Computed values

We ran DFT-r2SCAN on Si (111) covered by Lu and found that its interface energy per unit area is -1.78 J/m².
When InAs (100) covered by Mg is calculated with DFT-r2SCAN, the interface energy per unit area is -0.521 J/m².
When Ge (110) covered by VSi2 is calculated with DFT-r2SCAN, the interface energy per unit area is 1.60 J/m².
When Ti5Ge3 on InAs(001) is calculated with DFT-r2SCAN, the interface energy per unit area is 0.262 J/m².
When Si (111) covered by VSi2 is calculated with DFT-r2SCAN, the interface energy per unit area is 1.92 J/m².
When Ga2AsP (110) covered by Zr is calculated with DFT-r2SCAN, the interface energy per unit area is -2.10 J/m².
When GaP (110) covered by PdIn is calculated with DFT-r2SCAN, the interface energy per unit area is 0.905 J/m².
When BeTe (110) covered by Tb is calculated with DFT-r2SCAN, the interface energy per unit area is -1.30 J/m².
We ran DFT-r2SCAN on ZrC on Cd2SeTe(110) and found that its interface energy per unit area is 0.757 J/m².
When Ge (100) covered by Lu is calculated with DFT-r2SCAN, the interface energy per unit area is -3.52 J/m².
When Si (111) covered by HfSi is calculated with DFT-r2SCAN, the interface energy per unit area is 0.960 J/m².
We ran DFT-r2SCAN on Mo on ZnTe(001) and found that its interface energy per unit area is 1.57 J/m².
We ran DFT-r2SCAN on Ir on In2AsP(110) and found that its interface energy per unit area is 0.811 J/m².
We ran DFT-r2SCAN on Cd on InP(001) and found that its interface energy per unit area is 0.434 J/m².
When Ho on AlSb(001) is calculated with DFT-r2SCAN, the interface energy per unit area is -1.92 J/m².
When Pt2Si on Ge(001) is calculated with DFT-r2SCAN, the interface energy per unit area is 0.573 J/m².
We ran DFT-r2SCAN on Si (100) covered by LuSi and found that its interface energy per unit area is 1.15 J/m².
We ran DFT-r2SCAN on Si (100) covered by HfGe and found that its interface energy per unit area is 0.878 J/m².
We ran DFT-r2SCAN on Pt3Si on SiGe(001) and found that its interface energy per unit area is -0.121 J/m².
We ran DFT-r2SCAN on ZrN on SiGe(001) and found that its interface energy per unit area is 1.59 J/m².
When Ge (111) covered by Na is calculated with DFT-r2SCAN, the interface energy per unit area is -0.198 J/m².
When Ti3SiC2 on InAlP2(110) is calculated with DFT-r2SCAN, the interface energy per unit area is -0.504 J/m².
We ran DFT-r2SCAN on Ga2AsSb (110) covered by TiSi2 and found that its interface energy per unit area is 1.29 J/m².
When LaSi on SiGe(110) is calculated with DFT-r2SCAN, the interface energy per unit area is 0.164 J/m².
We ran DFT-r2SCAN on SiGe (100) covered by ZrSi2 and found that its interface energy per unit area is 0.847 J/m².
When Ge (100) covered by WSi2 is calculated with DFT-r2SCAN, the interface energy per unit area is 2.22 J/m².
When Ag/Rh is calculated with DFT-r2SCAN, the interface energy is 0.831 J/m² and the interfacial work of separation is 2.35 J/m².
We ran DFT-r2SCAN on CdSe (0001) covered by Pt and found that its interface energy per unit area is 0.801 J/m².
When CdSe (10-10) covered by Ag is calculated with DFT-r2SCAN, the interface energy per unit area is 0.387 J/m².
When ZnSe (110) covered by Pb is calculated with DFT-r2SCAN, the interface energy per unit area is 0.301 J/m².
When BeTe (110) covered by Sc is calculated with DFT-r2SCAN, the interface energy per unit area is -1.15 J/m².
We ran DFT-r2SCAN on BeTe (110) covered by Li and found that its interface energy per unit area is -2.87 J/m².